Calculated properties

compound	symmetry	system	method	remark	result
HgO	P63mc, hexagonal	-	r2SCAN meta-GGA	doubtful: two programs disagree under PBEsol	mean NN distance 2.231 Å; c lattice constant 11.27 Å
Cd5OSe4	I-4m2	-	DFT-LDA	-	electron effective mass m* 0.04 m0
Cu2Se3	Immm	-	TM	-	electronic density of states near the Fermi level (within about 0.2 eV) 0.356 states/eV per atom
Pb3O4	P42/mbc	+1% biaxial strain in the (100) plane	r2SCAN meta-GGA	doubtful	hole eff. mass (directional harmonic avg.) 1.145 m0
InB3N2P2	-	2D form	r2SCAN meta-GGA	-	average in-plane Young's modulus Y2D 90.40 N/m
GeSi2O6	C222	-	HSE06@PBE	-	computed band gap Eg 6.66 eV
SC16 GaAs	Pa-3, cubic	+1.6% biaxial strain in the (001) plane	bond-order (force field)	-	energy difference ΔE with respect to the unstrained lattice -32.42 meV/atom; mean in-plane stress σ∥ (positive = tensile) 4.116 GPa
ordered MgZr0.5Ti0.5O3	P4/mmm, tetragonal	-	r2SCAN meta-GGA	-	ρ 3.787 g/cm³; mean NN distance 2.074 Å; a-axis length 3.973 Å; c lattice constant 7.880 Å; mean distance d_avg of the 12 nearest atoms from the Mg site 2.807 Å
SmYCo	Immm, orthorhombic	-1% biaxial strain in the (100) plane	GGA-PBEsol	doubtful	a-axis length 3.701 Å; lattice constant b 6.756 Å; c lattice constant 11.56 Å; ρ 6.852 g/cm³; mean NN distance 2.602 Å; shortest bond length from Y to its first coordination sphere 2.754 Å
Rb2GeCl4	C2/m, monoclinic	on the lattice of Rb2SnCl4	RS-DDH	-	computed band gap Eg 4.61 eV
FePtCu2	I-4m2	-	GGA-PBEsol	-	total magnetic moment per atom 0.83 μB/atom
Co3In2B2	Cmmm, orthorhombic	-	HSE06 hybrid DFT	-	electronic density of states near the Fermi level (within about 0.2 eV) 0.121 states/eV per atom; spin polarization near EF 17.18 %; maximum atom-resolved spin moment 1.414 μB